DFT results

SiC (P-6m2), +2% uniaxial strain along [1-100]; r²SCAN+rVV10; mean strain normal to the load axis -0.387 %
Ge5Si3 (R3m); vdW-DF-cx; calculated band gap 0.31 eV